Simulation summary

GGA-PBEsol run on CaAg2TeSe4 in Imma, (110) surface, 8.5 Å film finished: surface energy = 0.30 J/m^2
r²SCAN run on Pt8In(100) slab in I4/mmm, No. 139, 8.4 Å film finished: surface energy = 2.12 J/m^2